Calculated properties

At the DFT (r2SCAN) level, In2Li3 (space group R-3m, No. 166) shows a principal component of the electric field gradient at the indium site of 0.86 ×10²¹ V/m², an In quadrupolar asymmetry parameter ηQ of 0.00, a modulus of the indium nuclear quadrupole coupling e²Qq/h of 16.1 MHz and a highest In NQR frequency of 2.69 MHz.
According to DFT (r2SCAN), IrRhNb6 (space group Pm-3, No. 200) has a principal component of the electric field gradient at the niobium site of 9.18 ×10²¹ V/m², a Nb quadrupolar asymmetry parameter ηQ of 0.16, a modulus of the niobium nuclear quadrupole coupling e²Qq/h of 71.0 MHz, a highest Nb NQR frequency of 11.8 MHz, a principal component of the electric field gradient at the rhodium site of 0.00 ×10²¹ V/m² and a principal component of the electric field gradient at the iridium site of 0.00 ×10²¹ V/m².
According to r2SCAN+rVV10, Tl2LiSbS4 (space group I-4, No. 82) has a principal component of the electric field gradient at the lithium site of 0.133 ×10²¹ V/m², a Li quadrupolar asymmetry parameter ηQ of 0.00, a modulus of the lithium nuclear quadrupole coupling e²Qq/h of 0.128 MHz, a highest Li NQR frequency of 0.064 MHz, a principal component of the electric field gradient at the antimony site of 2.35 ×10²¹ V/m² and a Sb quadrupolar asymmetry parameter ηQ of 0.00.
According to DFT (r2SCAN), PtRu3V2 (space group I4_1/amd, No. 141) has a principal component of the electric field gradient at the vanadium site of -1.21 ×10²¹ V/m², a V quadrupolar asymmetry parameter ηQ of 0.26, a modulus of the vanadium nuclear quadrupole coupling e²Qq/h of 1.52 MHz and a highest V NQR frequency of 0.323 MHz.
According to DFT (r2SCAN), NiCo3La2As4 (space group P-4m2, No. 115) has a principal component of the electric field gradient at the lanthanum site of -0.55 ×10²¹ V/m², a La quadrupolar asymmetry parameter ηQ of 0.68, a modulus of the lanthanum nuclear quadrupole coupling e²Qq/h of 2.72 MHz, a highest La NQR frequency of 0.554 MHz, a principal component of the electric field gradient at the nickel site of -2.98 ×10²¹ V/m² and a Ni quadrupolar asymmetry parameter ηQ of 0.00.
According to r2SCAN+rVV10, Nb3MnTe6 (space group P6_322, No. 182) has a principal component of the electric field gradient at the manganese site of -2.17 ×10²¹ V/m², a Mn quadrupolar asymmetry parameter ηQ of 0.03, a modulus of the manganese nuclear quadrupole coupling e²Qq/h of 17.3 MHz, a highest Mn NQR frequency of 5.20 MHz, a principal component of the electric field gradient at the tellurium site of -8.73 ×10²¹ V/m² and a Te quadrupolar asymmetry parameter ηQ of 0.85.
At the DFT (r2SCAN) level, Pd2PtAg2 (space group R-3m) shows a principal component of the electric field gradient at the palladium site of -2.05 ×10²¹ V/m², a Pd quadrupolar asymmetry parameter ηQ of 0.00, a modulus of the palladium nuclear quadrupole coupling e²Qq/h of 32.7 MHz, a highest Pd NQR frequency of 9.81 MHz, a principal component of the electric field gradient at the silver site of -1.24 ×10²¹ V/m² and an Ag quadrupolar asymmetry parameter ηQ of 0.00.
According to DFT (r2SCAN), AuTiSc2O (space group P4/mmm, No. 123) has a principal component of the electric field gradient at the scandium site of 1.18 ×10²¹ V/m², a Sc quadrupolar asymmetry parameter ηQ of 0.42, a modulus of the scandium nuclear quadrupole coupling e²Qq/h of 6.29 MHz, a highest Sc NQR frequency of 1.32 MHz, a principal component of the electric field gradient at the titanium site of -3.64 ×10²¹ V/m² and a Ti quadrupolar asymmetry parameter ηQ of 0.00.
At the DFT (r2SCAN) level, CaAuGa2Al (space group Imm2) shows a principal component of the electric field gradient at the calcium site of 1.88 ×10²¹ V/m², a Ca quadrupolar asymmetry parameter ηQ of 0.07, a modulus of the calcium nuclear quadrupole coupling e²Qq/h of 1.85 MHz, a highest Ca NQR frequency of 0.397 MHz, a principal component of the electric field gradient at the aluminum site of -1.61 ×10²¹ V/m² and an Al quadrupolar asymmetry parameter ηQ of 0.16.
At the DFT (r2SCAN) level, ordered Ba0.5Ca0.5BeBO3F (space group P-3c1, No. 165) shows a principal component of the electric field gradient at the boron site of 2.66 ×10²¹ V/m², a B quadrupolar asymmetry parameter ηQ of 0.00, a modulus of the boron nuclear quadrupole coupling e²Qq/h of 2.61 MHz, a highest B NQR frequency of 1.31 MHz, a principal component of the electric field gradient at the oxygen site of 6.27 ×10²¹ V/m² and an O quadrupolar asymmetry parameter ηQ of 0.83.
According to DFT (r2SCAN), WZrCdO6 (space group P4_2nm, No. 102) has a principal component of the electric field gradient at the tungsten site of 6.32 ×10²¹ V/m² and a W quadrupolar asymmetry parameter ηQ of 0.77.
At the DFT (r2SCAN) level, GaCoMo (space group I4mm, No. 107) shows a principal component of the electric field gradient at the molybdenum site of 5.02 ×10²¹ V/m², a Mo quadrupolar asymmetry parameter ηQ of 0.00, a modulus of the molybdenum nuclear quadrupole coupling e²Qq/h of 2.67 MHz, a highest Mo NQR frequency of 0.801 MHz, a principal component of the electric field gradient at the cobalt site of -0.49 ×10²¹ V/m² and a Co quadrupolar asymmetry parameter ηQ of 0.00.
According to DFT (r2SCAN), Ga2AuBaSi (space group Imm2, No. 44) has a principal component of the electric field gradient at the barium site of 1.40 ×10²¹ V/m², a Ba quadrupolar asymmetry parameter ηQ of 0.03, a modulus of the barium nuclear quadrupole coupling e²Qq/h of 8.00 MHz, a highest Ba NQR frequency of 4.00 MHz, a principal component of the electric field gradient at the silicon site of -1.07 ×10²¹ V/m² and a Si quadrupolar asymmetry parameter ηQ of 0.21.
At the DFT (r2SCAN) level, ordered Mg0.5Cd0.5S (space group Pmn2_1, No. 31) shows a principal component of the electric field gradient at the magnesium site of 1.09 ×10²¹ V/m², a Mg quadrupolar asymmetry parameter ηQ of 0.24, a modulus of the magnesium nuclear quadrupole coupling e²Qq/h of 5.27 MHz, a highest Mg NQR frequency of 1.56 MHz, a principal component of the electric field gradient at the cadmium site of -9.96 ×10²¹ V/m² and a Cd quadrupolar asymmetry parameter ηQ of 0.81.
According to DFT (r2SCAN), Cu2CoSc4 (space group Cmmm, No. 65) has a principal component of the electric field gradient at the cobalt site of 0.87 ×10²¹ V/m², a Co quadrupolar asymmetry parameter ηQ of 0.24, a modulus of the cobalt nuclear quadrupole coupling e²Qq/h of 8.84 MHz, a highest Co NQR frequency of 1.88 MHz, a principal component of the electric field gradient at the copper site of 1.73 ×10²¹ V/m² and a Cu quadrupolar asymmetry parameter ηQ of 0.39.
At the r2SCAN+rVV10 level, VK4P2S9 (space group Pna2_1, No. 33) shows a principal component of the electric field gradient at the vanadium site of 7.92 ×10²¹ V/m², a V quadrupolar asymmetry parameter ηQ of 0.04, a modulus of the vanadium nuclear quadrupole coupling e²Qq/h of 9.96 MHz and a highest V NQR frequency of 2.13 MHz.